Simulation summary

## Pd5Ag2Te [I4mm, #107]
DFT-HSE06 results
elastic constant C33: 183.1 GPa
elastic constant C44: 4.06 GPa
VRH Poisson's ratio: 0.450

## Sr2Y2O2S3 [C2/m, #12]
DFT-PBEsol results
remark: doubtful
hole effective mass (harmonic mean over directions): 0.698 m_0

## TiRuAs [P-62m, #189]
DFT-r2SCAN results
E_form: -0.78 eV atom⁻¹

## Ga2ScB2N5 [R3m]
DFT-PBEsol results
calculated electronic band gap: 2.00 eV

## Pd2As [Cmc21], -2.4% biaxial strain in the (001) plane
AM05 results
average DOS within approximately ±0.4 eV of the Fermi level: 0.383 states/eV per atom

## Zn8Sn [I4/mmm, #139]
PET-OMat-S (machine-learned potential) results
remark: without LO-TO splitting
highest Γ-point phonon frequency: 151 cm-1

## Hf3S2Se2Te2 [P3m1, #156]
TM results
remark: doubtful: it includes the strain energy of another functional's geometry
E_form: -1.29 eV atom⁻¹

## alpha-iron
OFR2 results
average DOS within approximately ±0.2 eV of the Fermi level: 0.896 states/eV per atom
Fermi velocity averaged over the Fermi surface: 4.160 10⁵ m/s
spin polarisation of the electronic states near the Fermi level: 49.34 %
maximum site-projected spin moment: 2.157 μ_B
observed: ordered moment 2.18 μB (for Fe, net of 3d and 4s parts, neutron diffraction)

## MgBe2Zn2S5 [R3m, #160], ordered, space group R3m, 30% unlike pairs
DFT-HSE06 results
calculated density: 3.056 g cm⁻³
mean NN distance: 2.218 Å
a: 3.697 Å
c: 91.81 Å

## Pd4CuAu [C2/m, #12]
WC results
average DOS within approximately ±0.2 eV of the Fermi level: 1.400 states/eV per atom

## Ca7In3O2 [Cmmm, #65], at 1.5 gigapascals
DFT-r2SCAN results
maximum first-shell bond length around oxygen: 2.447 Å
relative volume change: -2.764 %

## Al2CrTeO8 [Cmmm]
SOGGA11 results
remark: doubtful: it includes the strain energy of another functional's geometry
E_form: -1.70 eV atom⁻¹

## Sn2SSe [Pmc21]
r2SCAN+rVV10 results
hole effective mass (harmonic mean over directions): 0.539 m_0

## Ba2Ca2Zn2AsPBi2 [Cm], at 1.5 GPa
PET-OMat-S+D3(BJ) (machine-learned potential) results
cell volume per atom: 27.8 A^3/atom

## LiTi2C [R-3m]
RPA@PBEsol results
remark: doubtful: it includes the strain energy of another functional's geometry
E_form: -0.36 eV atom⁻¹

## CrCo2Sn [Fm-3m, #225]
DFT-HSE06 results
remark: doubtful: it includes the strain energy of another functional's geometry
E_form: 0.10 eV atom⁻¹

## YSO [P1, #1], ordered, space group Cm, 64% unlike pairs
DFT-r2SCAN results
remark: doubtful: it includes the strain energy of another functional's geometry
energy measured from that of the Cm ordering with an unlike-pair fraction of 82%: 46.78 meV/atom

## SbN9 [R-3], at 2 GPa
r2SCAN+D3(BJ) results
cell volume per atom: 13.0 A^3/atom

## Cs2NaNF6 [Fm-3m, #225]
rev-vdW-DF2 results
cell volume per atom: 15.9 A^3/atom

## cubic perovskite cesium cadmium fluoride
DFT-PBEsol results
strong-absorption edge at α = 10 × 10⁴ cm⁻¹: 5.417 eV
R at 589 nm: 6.461 %
n(589 nm): 1.682
imaginary part of the refractive index at 589 nm: 0.000
n(193 nm): 1.916
imaginary part of the refractive index at 193 nm: 0.550

## Ag5SnSb [P4/mmm, #123]
SevenNet-0 (machine-learned potential) results
remark: doubtful: it relaxed to a cell whose proportions differ from the given one's by over 8%
Voigt–Reuss–Hill shear modulus: 13.58 GPa
modulus of elasticity (Hill average): 38.21 GPa
elastic constant C11: 80.69 GPa
elastic constant C12: 54.97 GPa
elastic constant C13: 64.59 GPa
elastic constant C33: 96.40 GPa

## BaCaAl4O8 [Pm, #6], (100) biaxial strain, ε = -2.25%
rigid-ion Morse (force field) results
cell volume per atom: 10.8 A^3/atom

## Nb2MoWSe8 [Pm, #6], (001) biaxial strain, ε = +2%
HSE06+D3(BJ) results
remark: doubtful: the cells may differ in a second way, such as a distortion that only some of them made, so their differences needn't come from the stated change
average DOS within approximately ±0.4 eV of the Fermi level: 0.313 states/eV per atom

## Sr4TaSbN2O6 [Amm2, #38]
DFT-HSE06 results
cell volume per atom: 14.7 A^3/atom

## Ir3CuAl4 [Pmmm]
PET-OMat-S (machine-learned potential) results
E_form: -0.76 eV atom⁻¹

## H2AlCl5 [P1, #1]
r2SCAN+D3(BJ) results
CBM effective mass: 0.49 m_0

## Ca6SnSiO2 [P4/mmm, #123]
SOGGA11 results
CBM effective mass: 0.10 m_0

## LiSc4Ru2 [R-3m, #166]
PBEsol+DMFT results
largest screened d-shell local moment in the paramagnetic phase: 0.055 μ_B
largest instantaneous d-shell magnetic moment: 1.411 μ_B
quasi-particle mass in units of the bare band mass: 1.014

## C20H10N2 [P-1, #2]
PET-OMat-S+D3(BJ) (machine-learned potential) results
lowest Γ-point phonon frequency excluding acoustic modes (imaginary reported as negative): 53.09 cm-1

## Ag15P4S16Cl3 [I-43d]
r2SCAN+D3(BJ) results
calculated electronic band gap: 1.78 eV

## Pt6GaSn [Fm-3m, #225], at 12 gigapascals
DFT-r2SCAN results
cell volume per atom: 15.0 A^3/atom

## CoAl (cobalt aluminide) [R-3m, #166]
MS2 results
average DOS within approximately ±0.2 eV of the Fermi level: 0.598 states/eV per atom
Fermi velocity averaged over the Fermi surface: 4.152 10⁵ m/s
spin polarisation of the electronic states near the Fermi level: -40.23 %
maximum site-projected spin moment: 1.279 μ_B